monoclinic HfO2 (space group P21/c), Si on Hf's site next to W on Hf's site, charge 0, spin 1, about C1 symmetry, nucleus: Hf with 7 O at 2.07 to 2.30 Å, 3.33 Å from the atom with the most spin by r2SCAN on HSE06 geometries (remark: hardly checked against measurements for such a metal; the isotropic part lacks core polarization) -> isotropic hyperfine coupling constant of ¹⁷⁷Hf 13.4 MHz, ¹⁷⁷Hf anisotropic hyperfine parameter b (A∥ = a + 2b) 0.42 MHz
HfZrO4 (space group No. 7), Sr-La pair (Sr_Hf–La_Zr), polar orthorhombic phase, Hf and Zr in alternate (001) planes, charge 0, spin 1/2, about C1 symmetry, nucleus: Hf with 7 O at 2.06 to 2.23 Å, 3.19 Å from the atom with the most spin by PBEsol on HSE06 geometries (remark: the defect's images may have set the spin's place; the isotropic part lacks core polarization) -> isotropic hyperfine coupling constant of ¹⁷⁷Hf -8.42 MHz, ¹⁷⁷Hf anisotropic hyperfine parameter b (A∥ = a + 2b) -0.29 MHz
HfSiO4 (space group I41/amd), vanadium (V, which isn't a vacancy) on Hf's site, charge 0, spin 1/2, about D2d symmetry, nucleus: Hf with 8 O at 2.11 to 2.27 Å, 3.58 Å from the atom with the most spin, mean of 4 alike by r2SCAN on HSE06 geometries (remark: hardly checked against measurements for such a metal; the isotropic part lacks core polarization) -> isotropic hyperfine coupling constant of ¹⁷⁷Hf 1.11 MHz, ¹⁷⁷Hf anisotropic hyperfine parameter b (A∥ = a + 2b) -0.16 MHz
theta-Al2O3 (space group No. 12), Hf-Ga pair (Hf_Al–Ga_Al), charge 0, spin 1/2, on the Al site with 4 O at a mean 1.77 Å and the Al site with 6 O at a mean 1.93 Å, about C1 symmetry, nucleus: Hf with 6 O at 2.02 to 2.25 Å, part of the defect and with the most spin by HSE (remark: hardly checked against measurements for such a metal; this charge is never the stable one; the orbital term is left out, and may be large; the isotropic part lacks core polarization) -> isotropic hyperfine coupling constant of ¹⁷⁷Hf 214 MHz, ¹⁷⁷Hf anisotropic hyperfine parameter b (A∥ = a + 2b) 9.32 MHz
cubic Y2O3 (space group No. 206), Hf-Ca pair (Hf_Y–Ca_Y), charge +1, spin 1/2, on the Y site with 6 O at a mean 2.28 Å and the Y site with 6 O at a mean 2.28 Å, about C1 symmetry, nucleus: Hf with 6 O at 2.06 to 2.21 Å, part of the defect, 5.6 Å from the atom with the most spin by HSE (remark: the isotropic part lacks core polarization) -> isotropic hyperfine coupling constant of ¹⁷⁷Hf -0.09 MHz, ¹⁷⁷Hf anisotropic hyperfine parameter b (A∥ = a + 2b) 0.01 MHz